Simulation summary

DFT-r2SCAN predicts that an O atom (bonded to 2 In and 1 Zn; 2.42 Å from the defect) at an O vacancy holding one H (charge +1; as H on metal; the missing O was bonded to 1 Ga and 3 Zn; nearest metals Ga at 1.8 Å, Zn at 2.1 Å, Zn at 2.4 Å, Zn at 2.5 Å and In at 3.2 Å) in amorphous In-Ga-Zn-O (In:Ga:Zn = 3:2:1) (remark: not checked against measurements; a learned potential made the glass; without the cell's charged background, about 0.2 eV higher per unit of positive charge; with the core hole its sign may differ) has an O 1s binding energy shift in the initial-state approximation, relative to the O mean in the pristine film of -0.56 eV and an initial-state O 1s core-level shift (CLS) from the same atom's binding energy in the pristine structure of 0.25 eV.
DFT-r2SCAN gives a single interstitial Sn atom in a-NbN (relaxed from the largest voids, mean over sites) (remark: this method missed its lab check; a learned potential made the glass; the glass settled further at some sites; single hops understate the barrier to diffusion) an energy barrier of the most facile single hop of 1.91 eV.
r²SCAN on HSE06 geometries predicts that Cr incorporated on the Zr sublattice in m-zirconium dioxide (charge 0, spin 1, about C1 symmetry, nucleus: O with 1 Cr at 2.02 Å and 3 Zr at 2.19 to 2.30 Å, 2.02 Å from the atom with the most spin) (remark: in a test radical the isotropic part was over 25% off the all-electron value) has a ¹⁷O Fermi contact term of 0.72 MHz and a ¹⁷O anisotropic HFCC A_aniso (A∥ = A_iso + 2A_aniso) of 2.40 MHz.
harmonic transition-state theory on rev-vdW-DF2 predicts that the bond-breaking step CH3OH* → CH3* + OH* on the Mo/Si-terminated (110) slab of tetragonal MoSi2 (remark: this method missed its lab check on barriers) has a log10 of the forward rate coefficient in s⁻¹ at 200 °C of -1.9, a log10 of the forward rate coefficient in s⁻¹ at 300 °C of 0.8, a log10 of the forward rate coefficient in s⁻¹ at 400 °C of 2.8, a log10 of the reverse rate coefficient in s⁻¹ per surface site at 300 °C, for unit coverages of the reacting species of -5.4 and a log10 of the reactive uptake coefficient per gas-surface collision at T = 300 °C of -8.2.
rev-vdW-DF2 gives the reaction AlH(CH3)2* → AlH(CH3)* + CH3* on Al-terminated γ-TiAl(110) precovered with 8.8 Cl per nm² (1.37 nm² cell) (remark: this method missed its lab check on clean surfaces' barriers; the surface itself rearranges; the layer rearranges into a lower form than its reference; it may split as it lands; the layer has a lower arrangement that the search missed; counts from the reactant's rearranged layer; the top may be too high, as its layer is in a higher form than the reactant's; the search may have missed a lower arrangement of the layer; may include a further rebuilding of the surface; the layer is metastable) an E_a from the adsorbed reactant of 0.56 eV.
r²SCAN ΔSCF on HSE06+D3(BJ) geometries gives an Al atom (bonded to 5 O at 1.83 to 1.99 Å; 1.8 Å from the defect's centre; 2.2 Å into the amorphous Al2O3 from the interface) at an O dangling bond (backed by one Al) (charge -1; 1.4 Å into the amorphous Al2O3 from the interface) in a stack of amorphous Al2O3 on monolayer WSe2 (remark: atoms' shifts narrowly missed their lab check; one small model of the interface; includes a wider rearrangement of the stack; a bond of the stack has broken; the frozen core made Al's shifts 12% off in test molecules) an Al 2p binding energy shift relative to the average inside the defect-free amorphous Al2O3 of -0.05 eV.
RPBE//rev-vdW-DF2 gives the surface reaction HCOOH(ads) → HCO(ads) + OH(ads) on PF3-covered Rh(111) (3.0 PF3 per nm²) (1.01 nm² cell) (remark: not checked against measurements) a reaction energy for separately adsorbed reactants and products of 0.43 eV.
DFT-r2SCAN predicts that the (110) surface of Pt2Si (diplatinum silicide) (I4/mmm) (16.7 Å slab, relaxed in the 1×1 cell, cut between atomic planes 1.39 Å apart, with Pt outermost on one side and Si on the other, on the side cut with Pt outermost, for the outermost Pt atom) has an atomic displacement along the outward surface normal from the bulk-truncated position of -0.03 Å, a lateral atomic relaxation from the bulk-truncated position of 0.00 Å, a net Bader charge of -0.60 e and a nearest Pt–Si separation of 2.387 Å.
HSE06 on r²SCAN geometries predicts that an O atom (bonded to 1 In, 1 Ga and 2 Zn; 3.37 Å from the defect) at two interstitial H from a split H2 (charge 0; as one H on metal and a hydroxyl; the metals nearest to either H are Zn at 1.6 Å, Ga at 2.4 Å, Zn at 2.5 Å, Ga at 2.6 Å and Zn at 2.7 Å) in underdense amorphous InGaZnO4 of density 5.53 g/cm³ (remark: such values missed their lab check; a learned potential made the glass) has a ¹⁷O quadrupole coupling C_Q (eQV_zz/h) of 4.14 MHz.
DFT-r2SCAN gives an O atom (bonded to 2 Ga and 2 Zn; 3.73 Å from the defect) at an O vacancy (charge +2; the missing O was bonded to 4 Zn; nearest metals Zn at 2.2 Å, Zn at 2.6 Å, Zn at 2.8 Å, Ga at 3.1 Å and Zn at 3.3 Å) in amorphous Ga-Zn-O with Ga:Zn = 1:2 (remark: such values missed their lab check; a learned potential made the glass; includes a lasting rearrangement of the glass) a ¹⁷O quadrupole coupling C_Q (eQV_zz/h) of 2.16 MHz and a η_Q of 0.70.
r²SCAN+rVV10 predicts that the (0001) surface of MoSe2 (molybdenum diselenide) (P63/mmc) (2H polytype, 26.2 Å slab, relaxed in the 1×1 cell, cut between atomic planes 3.24 Å apart, with Se outermost on both sides) (remark: may be a surface state) has an ionization potential (IP) of the highest occupied state of 5.24 eV.
DFT-HSE06 gives an Ag interstitial in alpha-gallium(III) oxide (R-3c) (remark: a lower state may be missing; this method missed its lab check on levels) a ZPL energy for electron capture by the +2 charge state of 2.79 eV, a relaxation energy for electron capture in charge state +2 of 1.21 eV, an avg. phonon energy (e⁻ capture at q = +2) of 72 meV, a lower bound on the Huang–Rhys factor S for electron capture in charge state +2 of 16.9, a classical ΔE_b for nonradiative electron capture at charge +2 of 0.51 eV and a PL peak position for radiative electron capture by the +2 charge state of 1.58 eV.
LC-ωPBE-D3(BJ)/SMD//B3LYP-D4 predicts that the aqueous cleavage of the Zn-O bond of Zn(OH)(H2O)2-OSn(OH)3 (a cluster model of an oxide of In, Ga, Zn or Sn, such as IGZO or ITO) by H2O2 (keeping its O-O bond) (3 further explicit waters, etchant at 1 mol/L, a path on which the metal first binds the new group) (remark: this method missed its lab check; the change with temperature is unreliable; the metal has fewer neighbors than in many solids, so may react far more easily than its film; the metal may hold too few waters; ωB97M-V's barriers on metals are below measured ones; forms with a further bridge, which can be much lower, were left out) has a per-bond log10 TST rate (rate in s⁻¹) for 1 M etchant at T = 80 °C of 6.7.
DFT-PBEsol gives the tetragonal P42/nmc phase of ZrO2 with Sr on 3.12% of the cation sublattice, 1.56% of O sites vacant for charge compensation and a further 3.12% vacant without compensation (stress-free, one quasi-random Zr31SrO61 cell) (remark: the same calculation in r2SCAN+rVV10 missed its lab check; the tetragonal cell has distorted in this method) a total energy difference with respect to the polar Pca2_1 polymorph of 4.5 meV per formula unit.
DFT-r2SCAN predicts that an O atom (bonded to 4 In; 3.07 Å from the defect) at interstitial H (charge -1; as H on metal; nearest metals In at 1.9 Å, In at 2.0 Å, Zn at 2.7 Å, In at 3.2 Å and In at 3.4 Å) in amorphous In-Zn oxide (In:Zn = 5:1) (remark: such values missed their lab check; a learned potential made the glass; usually not the lowest form at this charge; the sign means little, as η is near 1) has a ¹⁷O quadrupole coupling C_Q (eQV_zz/h) of -1.97 MHz and a η_Q of 0.98.
G0W0@ωB97X-D3(BJ)//ωB97X-D3(BJ) predicts that gaseous InCl(OH) (name: chloro(hydroxo)indium) (remark: not checked against measurements) has a binding energy of occupied level 7, counted from the highest, with levels of like energy grouped of 13.8 eV, a binding energy of occupied level 8, counted from the highest, with levels of like energy grouped of 16.1 eV, a binding energy of occupied level 9, counted from the highest, with levels of like energy grouped of 24.0 eV, a binding energy of occupied level 10, counted from the highest, with levels of like energy grouped of 25.4 eV, a binding energy of occupied level 11, counted from the highest, with levels of like energy grouped of 25.5 eV and a binding energy of occupied level 12, counted from the highest, with levels of like energy grouped of 25.6 eV.
HSE06 on r²SCAN geometries gives a single interstitial La atom in a-MgAl2O4 (Fermi level at mid-gap) (remark: not checked against measurements; a learned potential made the glass) a thermodynamically stable charge state of 3 e.
DFT-HSE06 predicts that Ga incorporated on the Al sublattice neighboring Cl incorporated on the O sublattice in α-aluminum oxide (in its lowest form at each charge) (remark: not checked against measurements) has a relaxation volume ΔV_rel of the +1 charge state, Fermi energy at the valence band edge of 14.2 Å³, a relaxation volume at charge +1, Fermi level at the bottom of the conduction band of 22.4 Å³, a change in formation energy per unit tensile biaxial strain in the (001) plane for charge state +1 with the Fermi level at the valence band maximum of -275 meV/%, a dE_f/dε for uniaxial stress ∥ [100] (ε > 0 in tension, q = +1, E_F = E_VBM, min. over orientations) of -114 meV/% and a maximum strain derivative of the defect formation energy over orientations, uniaxial tension along [100], charge state +1, Fermi level at the VBM of -86 meV/%.
r²SCAN+rVV10//rev-vdW-DF2 predicts that the reaction NiCl2* + Si* → NiCl* + SiCl* on Ni(111) (remark: the same calculation in rev-vdW-DF2 missed its lab check; the saddle is only one stage's, and another may be higher; a lower minimum lies just before the saddle; DFT didn't follow the whole path) has a reaction barrier referenced to the separately adsorbed reactants of 0.22 eV.
rev-vdW-DF2 predicts that the band of the symmetric C-H stretch of CH3 bonded to N (the lower in wavenumber of 2 such; 2 modes per cell) at the reacting site after the step SiMe2(NMe2)2 → SiMe2(NMe2)* + NMe2* on adsorbate-free monoclinic HfO2(-111) (1.3 nm² cell) (remark: not checked against measurements; the product may have lower forms) has an IR band intensity per simulation cell (electric field along the surface normal) of 80 km/mol.
DFT-r2SCAN predicts that N on O's site with added F near the interface of amorphous Al2O3 on amorphous InGaZnO4 (6.5 Å into the amorphous InGaZnO4 from interface 1) (remark: one site in one model; the glass itself may hold the carrier; includes a wider rearrangement of the stack; an unsure charge correction; its depth differs with its charge; the same calculation in HSE06 missed its lab check) has a defect level (+6/+4) above E_V of a-InGaZnO4 of 0.61 eV and a defect level (+4/+2) above E_V of a-InGaZnO4 of 0.99 eV.
rev-vdW-DF2//r²SCAN+rVV10 gives the reaction H2S(g) → S(surface) + H2(g) on initially clean Ir(100) after adsorption of 6.8 S atoms per nm² (1.18 nm² cell) (remark: r2SCAN+rVV10 missed its lab check) a mean ΔE_rxn from zero up to this coverage of -2.56 eV.
r²SCAN ΔSCF on r²SCAN+rVV10 geometries predicts that an O atom (bonded to N and Si of the surface; accepting an H bond from O) of adsorbed atomic O on β-Si3N4(0001) (6.0 OH/nm², 6.0 NH/nm²) (coverage 0.67 per nm²) (remark: not checked against measurements; the surface is metastable, as it has a lower form; a bond of the surface opens; less sure, as electrons probably drifted into a level that the hole pulls down) has an O 1s CLS relative to O coordinated to 2 H in an isolated H2O molecule of -1.34 eV and a final-state term of ΔBE(O 1s) vs. gas-phase H2O (reference O bonded to 2 H) of -3.36 eV.
r²SCAN on r²SCAN+rVV10 geometries gives a Si atom (in C3H9Si; bonded to 3 C, and to 3 Ta of the surface) of reacted SiMe3Cl (split into C3H9Si (on Ta) and Cl (on Ta)) on bare (110)-oriented tantalum surface (coverage 0.81 per nm²) (remark: other products may be lower) a ground-state Bader charge of Si of 1.54 e, a Si Bader charge (core-hole state, incl. hole charge) of 0.76 e and a Bader electron gain ΔN of the adsorbate in response to core ionization (overestimates the transferred charge) of 0.81.